Computed values

Calculations on the gas-phase dissociative electron attachment e⁻ + MnCp(C2Me2)(CO) → Mn(C2Me2)(CO) + Cp⁻ (C2Me2: 2-butyne) with ωB97M-V//ωB97X-D3(BJ) (remark: not checked against measurements; a ground state's spin is unsure; spin-contaminated) yield a reaction threshold energy from thermochemistry at 0 K of 1.55 eV.

With PBEsol on HSE06 geometries, we obtain for the Zr–F complex (Zr_Si–F_i) in low quartz (silica) (charge 0, spin 1/2, about C1 symmetry, nucleus: Si with 4 O at 1.60 to 1.67 Å, 1.67 Å from the atom with the most spin) (remark: the isotropic part lacks core polarization) a ²⁹Si isotropic hyperfine coupling constant of 19.0 MHz and a ²⁹Si dipolar hyperfine coupling T (A∥ = a_iso + 2T) of -0.86 MHz.

Calculations on interstitial Se in zinc-blende ZnSe in F-43m (in its lowest form at each charge) with DFT (r2SCAN) (remark: not checked against measurements) yield a lowest principal elastic dipole moment at charge 0 (positive sign: defect expands the lattice) of 8.9 eV, an intermediate eigenvalue of the elastic dipole tensor in charge state 0 (positive for lattice expansion) of 12.3 eV and a maximum eigenvalue of the elastic dipole tensor P_ij for q = 0 (positive = expansive) of 14.8 eV.

Calculations on the reaction Si-O + H2 → Si-H + H-O of one molecule with one Si-O bond in non-crystalline Al2SiO5 (single Si–O bond (1.57 Å) selected for a low-lying transition state, with the Si under attack coordinated by 4 O and the leaving O coordinated by 1 Si + 1 Al, angle to the bond 121°, reactant complex (molecule adjacent, unreacted)) with r2SCAN+rVV10 (remark: a learned potential made the glass) yield a Bader charge on the attacked Si atom of 3.24 e, a Bader charge on the leaving O atom of -1.62 e, a Bader charge of the molecule's attacking hydrogen of 0.00 e and an AIM charge on the hydrogen atom being transferred of -0.02 e.

Calculations on the reaction Si-N + HBr → Si-Br + H-N of one molecule with one Si-N bond in amorphous SiBCN with 8% H (modelled as Si28B24N54C8H10) (at one 1.76 Å bond picked for a low transition state, with the attacked Si bonded to 4 N, and the leaving N to 1 H and 2 Si at angles of 123° and 123° to the bond) with r2SCAN+rVV10 (remark: the glass is a bond-switching model; this glass's gap and easiest reactions may be those of defects) yield a computed HOMO–LUMO gap at Γ of the initial molecule-free cell of 2.74 eV.

Calculations on an O atom (of a hydroxyl; neighbours In at 2.13 Å (which has 6 O), In at 2.29 Å (5 O), In at 2.36 Å (6 O); H at 0.968 Å; 0.97 Å from the defect) at interstitial H (charge +1; as a hydroxyl; nearest metals In at 2.5 Å, In at 2.6 Å, In at 2.7 Å, In at 2.8 Å and In at 3.2 Å) in amorphous indium-zinc oxide (5:1 In:Zn) (broadening width 1 eV, energies corrected to reproduce the experimental peak in ZnO) with r2SCAN with a full core hole (remark: not checked against measurements; a learned potential made the glass) yield a peak absorption cross section at the oxygen K edge (1st peak out of 2) of 1.27 Mb and an O K-edge XAS peak cross-section (peak 2 of 2) of 1.01 Mb.

With ωB97X-D3(BJ), we obtain for the reactant complex of the gas-phase ligand exchange NbCp(CO)4 + AlH3 → NbH(CO)4 + AlH2Cp (total electron spin 0) an Al–C separation for the bond created by the reaction of 4.22 Å and a Mayer bond index of the Al-C bond that the reaction creates of 0.00.

With DFT (r2SCAN), we obtain for the P–P complex (PSi–PSi) in zirconium silicate (ZrSiO4) in I4_1/amd (charge state 0) (remark: such values missed their lab check) an initial-state Si 2p BE shift vs. pristine bulk (one atom, 4.0 Å from defect center) of 0.03 eV, an initial-state O 1s BE shift vs. pristine bulk (one atom, 4.1 Å from defect center) of 0.90 eV and an initial-state E_B(defective) − E_B(pristine) for O 1s, averaged over 2 atoms 4.4 Å from the defect center of -0.23 eV.